Calculated properties

## α-quartz GeO₂ in P3₁21, No. 152, oxygen vacancy, net magnetization 1 μB (q = +1), 0 μB (q = 0), metastable geometry for q = +1
DD-r2SCAN results
remark: one charge is never the lowest (negative U); such values missed their lab check
vertical emission energy if radiative (electron capture at charge +1): 3.37 eV
vertical photoionization energy (electron release from charge 0): 6.91 eV
vertical emission energy if radiative (hole capture at charge 0): 0.92 eV
vertical photoionization energy (hole release from charge +1): 4.45 eV

## 3C-SiC in F-43m, interstitial N, net spin 1 μB at charge 0 and 0 μB at charge -1
r²SCAN results
remark: one charge would lose its carrier to a band; this method missed its lab check
transition level above valence band (0/-1): 1.79 eV
transition level below conduction band (0/-1): -0.07 eV

## second transition state of Zn-Te bond breaking during aqueous etching of ZnTe with HCl (modeled by the Zn(OH)(H₂O)₂-TeH cluster), 3 further explicit waters, etchant at 1 mol/L, its parts already together, a path on which the metal first binds the new group; at this point: Zn-Te breaks
B3LYP-D4/C-PCM results
Zn-Te distance (bond to the leaving group): 3.620 Å
magnitude of the imaginary frequency: 51 cm-1

## monoclinic ZrO₂, hafnium–tantalum complex (Hf_Zr–Ta_Zr), charge +1, atom: Hf with 7 O at 2.05 to 2.29 Å, part of the defect
r2SCAN ΔSCF results
remark: such values missed their lab check, which had only other elements; the frozen core may make Hf's shifts 10 to 20% too large
core-level Hf 4f binding-energy shift (relative to Hf on Zr's site at charge 0): 0.23 eV
initial-state part of the Hf 4f shift (relative to Hf on Zr's site at charge 0): 0.22 eV
final-state (screening) part of the Hf 4f shift (relative to Hf on Zr's site at charge 0): 0.01 eV

## bare non-crystalline Al₂O₃, C atom (bonded to 3 H and N; one of 2 alike) of intact adsorbed SiMe3(NMe2), 0.90 nm⁻² coverage
r2SCAN on r2SCAN+rVV10 geometries results
remark: one small patch, and a learned potential made the glass; at best metastable, as a reacted form is lower
Bader charge of C (ground state): 0.32 e
Bader charge of C (with the core hole, counting its charge): -0.80 e
adsorbate's gain of Bader electrons with the core hole (which overstates the charge transfer): 0.09
range of the initial-state C 1s shifts over the like atoms (highest less lowest): 0.12 eV

## amorphous Al3O3N, one triplet O2 molecule, at one cell's lowest site, centred 1.72 Å from the nearest atom of the undisturbed glass, closest contact O to Al 1.98 Å
rev-vdW-DF2 on r2SCAN+rVV10 geometries results
remark: not checked against measurements; a learned potential made the glass; bonds of the glass change; the search can miss sites where the gas takes an electron or reacts; the gas is partly an ion, which semilocal DFT favours; some of the gas's spin passes to the glass
solution energy (from the free gas, negative if bound): 1.72 eV

## clean GaN(10-10), reaction Ga(CH3)3(g) → Ga(CH3)2* + CH3* (dissociative adsorption; Ga(CH3)2 goes to the N atom and CH3 to the B atom) at two bonded surface atoms (bare B and bare N), 1.32 nm² cell
HSE06-D3(BJ)//r2SCAN+rVV10 results
remark: not checked against measurements
adsorption energy before reaction (negative if bound): -1.55 eV
reaction energy (from the separated reactants to the product): -1.34 eV

## amorphous In-Ga-Zn oxide (In:Ga:Zn = 3:1:2), In atom (with a share of the trapped electrons; neighbours O at 2.16, 2.30, 2.44, 2.47 and 2.56 Å; nearest metal Zn at 2.69 Å; 1.86 Å from the defect) at an O vacancy holding one H (charge -1; as H on metal; the missing O was bonded to 1 In and 2 Zn; nearest metals Zn at 1.8 Å, In at 1.9 Å, Zn at 1.9 Å, In at 3.1 Å and Ga at 3.5 Å)
r2SCAN ΔSCF results
remark: not checked against measurements; a learned potential made the glass; it may ionize in a larger cell; metals trap two of the electrons, and in HSE06 such forms are almost never as stable as charge +1; without the cell's charged background, about 0.2 eV higher per unit of positive charge
core-level In 3d binding-energy shift (relative to its element's mean in the defect-free film): -0.44 eV